Mg3Ir2RhIn3 (space group P-62m), neutral In-on-Ir antisite, 27-atom cell, from the pure elements | r2SCAN (remark: doubtful) | ΔEf: 0.72 eV
tetragonal YScZn₆ (space group P4/mmm, no. 123), neutral Zn monovacancy (V_Zn) (next to 2 Sc, 4 Y and 8 Zn), pure-element reservoirs, 32-atom supercell | r²SCAN+SOC | ΔEf: 1.79 eV
monoclinic Mg₂CdZn₃S₆ (space group Cm, no. 8), neutral S monovacancy (V_S) (next to 4 Zn), pure-element reservoirs, 24-atom supercell | PBEsol+D3 (remark: doubtful: it includes the strain energy of another functional's geometry) | ΔEf: 4.37 eV
tetragonal Pt₉AlSn₂ (space group P4/mmm, no. 123), neutral antisite Al on the Sn sublattice (Al_Sn), pure-element reservoirs, 24-atom supercell | r2SCAN | ΔEf: -1.15 eV
trigonal RbMgIrCl₆ (space group P312, no. 149), neutral interstitial Mg (Mgᵢ), pure-element reservoirs, 27-atom supercell | r²SCAN+rVV10 | ΔEf: -0.69 eV
tetragonal ordered GaAs₀.₇₅Sb₀.₂₅ (space group I-42m, no. 121), neutral antisite Ga on the As sublattice (Ga_As) (site 1 of 2), pure-element reservoirs, 40-atom supercell | vdW-DF3-opt2 (remark: doubtful: it includes the strain energy of another functional's geometry) | ΔEf: 1.63 eV
tetragonal Y₂Pt₂Pd₄B (space group I4/mmm, no. 139), neutral Pd monovacancy (V_Pd), pure-element reservoirs, 36-atom supercell | PBEsol | ΔEf: 1.58 eV
orthorhombic V₁₂NiSi₃ (space group Pmmm, no. 47), neutral antisite Si on the vanadium sublattice (Si_V) (site 1 of 5), pure-element reservoirs, 32-atom supercell | r2SCAN | ΔEf: -0.64 eV